Li4 P2 Sr1 (space group R3̄m), interstitial lithium, in the growth that favours it most by r2SCAN with HSE06 band edges → formation energy at the VBM for charge state +1 -0.53 eV, formation energy at the VBM for charge state 0 1.10 eV